DFT results

| Formula | Space group | System | Theory | Remark | Result |
|---|---|---|---|---|---|
| CdHg2Zn2Se5 | R3m | +3.6% biaxial strain in the (0001) plane, other dimensions held | DFT-PBEsol | - | wavenumber of the lowest-lying optical phonon at the Brillouin zone centre (negative if imaginary) 20.82 cm⁻¹ |
| AlSe | R3m, No. 160 | - | rev-vdW-DF2 | - | volume per atom 25.2 Å3/atom |
| YSc2In3Te4S2 | C2 | - | DFT (r2SCAN) | doubtful: the cell and its end members may not have kept one structure | enthalpy of mixing ΔH_mix from the C2/m end members YSc2In3Te6 and YSc2In3S6 9.519 meV per atom |
| MgY2In | Immm, No. 71 | - | HSEsol | - | calculated energy band gap 0.00 eV |